First-principles data

| compound | symmetry | case | method | remark | result |
|---|---|---|---|---|---|
| In3Hf5 | Cmmm, #65 | neutral Hf monovacancy (site 1 of 3), supercell of 32 atoms, under indium-rich conditions | r2SCAN+SOC | doubtful: it includes the strain energy of another functional's geometry | E_f 1.53 eV |
| Al3IrTa2 | P6_3/mmc, #194 | (10-10)-oriented surface, 4.4 Å slab | DFT-r2SCAN | - | density of states N(E) averaged over approximately EF ± 0.2 eV 0.827 states/eV per atom |
| MnS6F2 | C2/m | sheet, 1 layer | HSE12s | not the ground state | EA 3.61 eV |
| PbGe2Br6 | R-3m, #166 | - | r2SCANh | - | calculated largest gap near EF 2.905 eV; calculated E_LUMO − E_HOMO 2.905 eV |
| Cu2SiSeTe2 | Cmc2_1, #36 | (1 1 0)-oriented surface, 12.1 Å slab | DFT-r2SCAN | - | average distance from each atom to its closest neighbor 2.408 angstrom; slab thickness d between the centres of the outermost atoms 10.68 angstrom; minimum interatomic distance 2.245 angstrom |
| HgZn4SeTe4 | P1, #1 | - | DFT-r2SCAN | - | hole eff. mass (directional harmonic avg.) 0.204 mₑ; formation energy referenced to the I-4 phases of Zn5SeTe4 and Hg5SeTe4 4.630 meV/atom |
| Ca2Cu3AlGe4 | P-4m2 | Ga substituting for Ge (site 2 of 3), 5% Ga | DFT-r2SCAN | - | density of states N(E) averaged over approximately EF ± 0.4 eV 0.255 states/eV per atom |
| CuLaCa2 | P4mm, #99 | (1 1 0)-oriented surface, 5.1 Å slab | DFT-PBEsol | - | E_vac − EF 2.82 eV |